{"formula": "alpha-aluminum oxide", "case": "native oxygen interstitial (O_i), charge +2, spin 1, about C1 symmetry, nucleus: O with 4 Al at 1.87 to 2.03 Å, 2.29 Å from the atom with the most spin", "xc": "DD-PBE0 on HSE06 geometries", "remark": "a lower, rearranged state exists; the ground state is unsure", "¹⁷O isotropic hyperfine coupling constant [MHz]": -7.17, "axial component of the ¹⁷O hyperfine tensor, (A∥ − A_iso)/2 [MHz]": -6.27, "¹⁷O C_Q [MHz]": 1.85, "net spin within the atom's Voronoi cell [electrons]": 0.067}
{"formula": "α-quartz SiO2", "sg": "P3221", "case": "C on O's site next to interstitial Cu, charge 0, spin 1/2, about C1 symmetry, nucleus: O with 2 Si at 1.61 to 1.63 Å, 2.79 Å from the atom with the most spin", "xc": "PBEsol on HSE06 geometries", "¹⁷O isotropic hyperfine coupling constant [MHz]": -2.59, "axial component of the ¹⁷O hyperfine tensor, (A∥ − A_iso)/2 [MHz]": -3.58, "¹⁷O C_Q [MHz]": -4.90, "net spin within the atom's Voronoi cell [electrons]": 0.022}